{"compound": "PtCdInZn", "space_group": "P4mm", "method": "MACE-MPA-0 (machine-learned potential)", "compression modulus [GPa]": 86}
{"compound": "CoAg", "space_group": "P63/mmc", "method": "EAM (force field)", "compression modulus [GPa]": 149}
{"compound": "Al4SbAs3", "space_group": "P-43m", "method": "r²SCAN", "compression modulus [GPa]": 70}
{"compound": "tetragonal K4HF3", "space_group": "#123", "method": "SevenNet-0 (machine-learned potential)", "compression modulus [GPa]": 23}
{"compound": "orthorhombic NbAg", "space_group": "#65", "system": "on the lattice of MoAg", "method": "GGA-PBEsol", "compression modulus [GPa]": 215}
{"compound": "α-molybdenum disilicide", "method": "GGA-PBEsol", "compression modulus [GPa]": 220, "experiment": "bulk modulus = 210 GPa"}
{"compound": "cubic cesium manganese fluoride", "space_group": "#221", "method": "GGA-PBEsol", "remark": "not the ground state", "compression modulus [GPa]": 70}
{"compound": "monoclinic BaMgTe4", "space_group": "#14", "method": "GGA-PBE", "compression modulus [GPa]": 28}
{"compound": "orthorhombic indium monoselenide", "space_group": "#58", "system": "on the lattice of InS", "method": "GGA-PBEsol", "compression modulus [GPa]": 63, "experiment": "unstrained InSe (γ, R3m): bulk modulus = 24 GPa (single crystal, single-crystal XRD)"}
{"compound": "Pt", "space_group": "Fm-3m", "method": "GGA-PBEsol", "compression modulus [GPa]": 283, "experiment": "bulk modulus = 278.3 GPa (298 K, isothermal)"}
{"compound": "wurtzite zinc oxide", "method": "GGA-PBEsol", "compression modulus [GPa]": 146, "experiment": "bulk modulus = 139 GPa (wurtzite)"}
{"compound": "cubic RbLiTa2O6", "space_group": "#225", "method": "MACE-MPA-0+D3(BJ) (machine-learned potential)", "compression modulus [GPa]": 190}